Computed values

Formula; Symmetry; Case; Functional; Remark; Result
BAs (space group F-43m) doped with C to 1.1×10²¹ cm⁻³ (3.12% substitution of As); -; periodically repeated neutral dopants, lattice constants fixed at the undoped r2SCAN values, no SOC; LAK on r2SCAN geometries; the same calculation in HSE06 missed its lab check; calculated Δ(E_C − E_V) on doping for the host-like band edges -0.011 eV
non-crystalline In–Ga–Zn oxide with [In]:[Ga]:[Zn] = 4:1:1; -; In atom (bonded to 6 O at 2.08 to 2.62 Å), defect-free, melt-quenched sample 7; r2SCAN with semicore states; "such values missed their lab check, which had only other elements; a learned potential made the glass"; ¹¹⁵In C_Q -276 MHz
monoclinic ZrO2; -; defect pair of a substitutional N impurity at the O site and a substitutional Si impurity at the Zr site, charge +2, spin 1/2, on the O site with 3 Zr at a mean 2.09 Å, about C1 symmetry, nucleus: Zr with 7 O at 2.04 to 2.33 Å, 4.4 Å from the atom with the most spin; HSE06; "the isotropic part is numerically unsure by about 3 MHz; the isotropic part lacks core polarization"; "A(⁹¹Zr) principal value (smallest in magnitude) -3.11 MHz; ⁹¹Zr principal hyperfine coupling constant of intermediate magnitude -3.25 MHz; zirconium-91 principal hyperfine coupling (largest in magnitude) -5.24 MHz"
amorphous In-Zn oxide (In:Zn = 1:5); -; "Zn atom (bonded to 4 O; 3.99 Å from the defect) at interstitial H (charge -1; as a hydroxyl; nearest metals Zn at 2.2 Å, Zn at 2.3 Å, Zn at 2.4 Å, Zn at 2.4 Å and Zn at 2.5 Å)"; HSE06 on r2SCAN geometries; "such values missed their lab check; a learned potential made the glass; metals trap two of the electrons, and in HSE06 such forms are almost never as stable as charge +1; includes a lasting rearrangement of the glass"; ⁶⁷Zn NQCC (C_Q) 29.5 MHz
a-HfO2 terminated by OH at an areal density of 6.7 nm⁻²; -; "band of the O-H stretch of OH bonded to two Hf (the higher in wavenumber of 2 such; one mode per cell) at the reacting site before the step O-H* + O-HfCl3* → (O)2HfCl2* + HCl (earlier: HfCl4 binds at O-H and loses Cl as HCl), 1.2 nm² surface cell"; r2SCAN+rVV10; one small patch, and a learned potential made the glass; "average length of the stretching bonds 0.962 angstrom; longitudinal interatomic force constant (Cartesian IFC) of the bond 49.5 eV/Å²"
Ga3AlP4; P-43m; substitutional Pd impurity at the Ga site, alloy with ordered site occupancies; r2SCAN with HSE06 band edges; such peaks were too low in GaN; luminescence band maximum for radiative capture of an electron by the defect with charge 0 1.01 eV
V_O+H near the 4H-SiC(0001)/Al2O3 interface; -; 0.8 Å into the a-Al2O3 from interface 1, (0001) Si face of 4H-SiC in contact with Al2O3; HSE06; "one site in one model; a metastable level; includes a wider rearrangement of the stack; this method missed its lab check"; (0/-1) charge transition level above the VBM of 4H-SiC 2.26 eV
fluorinated wurtzite-phase ZnO(10-10) carrying 11.9 F/nm²; -; F atom (bonded to 2 Zn of the surface) of reacted ClF3 (split into ClF2 (on O and Zn) and F (on Zn)), adsorbate coverage of 0.75 per nm²; HSE06 ΔSCF on r2SCAN+rVV10 geometries; "its lab check passed, but had no case like this; the surface is metastable, as it has a lower form; other products may be lower"; F 1s BE (vs. E_vac of the adsorbate-free surface, one-point calibration to experiment) 691.29 eV
freestanding (111)-oriented Hf0.5Zr0.5O2 thin film 6 cation layers thick, cut from the ferroelectric orthorhombic Pca2_1 phase; -; polar axis c, Hf and Zr in alternate planes, with 1 × (OH⁻ added on the positive face and H⁺ added on the negative face), doped with 1 Sr for Hf and 1 O vacancy per 45 Å² cell, dopants in the outermost cation layer at the polarization's positive face; PBEsol on r2SCAN+rVV10 geometries; "not checked against measurements; includes a lasting rearrangement of the host"; dissolution energy of rocksalt SrO with displaced host cations forming monoclinic HfO2 -1.728 eV per Sr
gas-phase protolysis Ir(EtCp)(CO)2 + HCl → IrCl(CO)2 + EtCpH; -; EtCpH: 1-ethylcyclopentadiene; ωB97X-D3(BJ); -; "ΔS_rxn at 298 K and 1 bar 46.3 J/(mol K); ΔZPE of reaction 7.7 kJ/mol"
H diffusion along the coincidence interface of Cu(111) with C-terminated 3C-SiC(-1-1-1); -; 13:9 heterointerface supercell, azimuthal angle 13.9°, misfit strain of -1.4% and -1.4% accommodated in SiC; RPBE; "the same calculation in r2SCAN missed its lab check; an idealized interface"; "substitutional hydrogen energy relative to the most stable hydrogen state there 0.00 eV; energy penalty for interstitial occupancy by H relative to its most stable state there 0.30 eV"
clean InP(110); -; "Si atom (in Cl3Si; bonded to 3 Cl, and to P of the surface) of reacted SiCl4 (split into Cl3Si (on P) and Cl (on In)), adsorbate coverage of 0.68 per nm²"; r2SCAN on r2SCAN+rVV10 geometries; other products may be lower; "Q_Bader of Si (ground state) 2.63 e; final-state Bader charge of Si, including the core-hole charge 1.56 e; Bader electrons gained by the adsorbate upon core-hole creation (overestimates the charge transfer) 1.10"
GaN(0001), with three F for every four top Ga atoms; -; ligand transfer F* + SiHCl(CH3)2 → Cl* + SiHF(CH3)2, which hands Cl to a top Ga atom (originally bonded to 3 N and 3 F), 1.40 nm² cell; r2SCAN+rVV10; "this method missed its lab check on barriers; a barrierless path may exist; a higher saddle may lie on the way; a more strongly bound state lies off this path; other bonds change too; the polar slab has an unscreened field"; largest cumulative energy rise from any state to a later one on the reaction and desorption pathway 1.30 eV
diamond cubic Si; Fd-3m; defect pair of a substitutional Pt atom and a substitutional Sn atom, charge -1, spin 1/2, about C1 symmetry, nucleus: Si with 4 Si at 2.31 to 2.36 Å, 3.88 Å from the atom with the most spin; DD-PBE0 on HSE06 geometries; "sensitive to the k-mesh; the isotropic part lacks core polarization"; "isotropic hyperfine interaction with the ²⁹Si nucleus -28.6 MHz; silicon-29 dipolar hyperfine coupling constant (A∥ − A_iso)/2 -2.53 MHz"
perovskite (BaZrO3)_8 cell with Sc occupying 1 and Ta occupying 1 of the Zr positions; -; lowest-energy arrangement found, stress-free, space group P2/m, pseudocubic axes with a ≤ b ≤ c, single domain at 0 K, clamped strain; PBEsol; "not checked against measurements; its symmetry isn't settled"; "large-signal ε_r (E ∥ a, ±1 MV/cm) 63.9; change in a-axis polarization from 0 to 1 MV/cm 5.57 μC cm⁻²; ESD at 1 MV/cm along a 2.72 J/cm³"
Ge substituting for In near the a-HfO2/a-In3GaZn2O8 interface; -; 0.7 Å from interface 2 in a-In3GaZn2O8, coordinated by 6 O; HISS; "one site in one model; shallow levels aren't counted"; thermodynamically stable charge state for all Fermi levels in the gap of amorphous In3GaZn2O8 1 e